Simulation summary

DFT-HSE06 run on trigonal Cd1 O6 Pb1 Te1 (P321, no. 150) finished: calculated energy band gap = 1.6 eV